First-principles data

## atomistic model 2 of SiO2 on the (001) surface of silicon, Si atom (bonded to 1 O at 1.65 Å and 3 Si at 2.33 to 2.50 Å; 2.5 Å from the defect's centre; 2.4 Å into the Si from the interface) at interstitial H (charge -1; at the interface) in a stack
HSE06 ΔSCF results
remark: atoms' shifts narrowly missed their lab check; one small model of the interface; the frozen core made Si's shifts 12% too large in test molecules
ΔEB(Si 2p) referenced to the mean EB inside the Si without the defect: -0.27 eV

## Si, substitutional Y (Y_Si), charge +1, atom: Si with 3 Si at 2.35 to 2.36 Å and 1 Y at 2.86 Å, 2.9 Å from the defect
r²SCAN ΔSCF results
remark: such values missed their lab check; one k-point can split like atoms by about 0.3 eV; the frozen core may make Si's shifts 10 to 20% too large
Si 2p core-level shift relative to the perfect crystal: -0.53 eV
initial-state contribution to the Si 2p core-level shift relative to the perfect crystal: -0.50 eV
ΔEB(Si 2p) due to final-state effects (vs. the pristine host): -0.03 eV

## nitrided SiO2 on the (11-20) face of 4H-SiC, Si atom (bonded to 4 O at 1.61 to 1.66 Å; 1.6 Å into the amorphous SiO2 from the interface) in a stack
r²SCAN ΔSCF on HSE06 geometries results
remark: atoms' shifts narrowly missed their lab check; one small model of the interface; the frozen core made Si's shifts 12% too large in test molecules; includes this model's interface dipole
ΔBE(Si 2p) vs. the 4H-SiC interior mean: 2.78 eV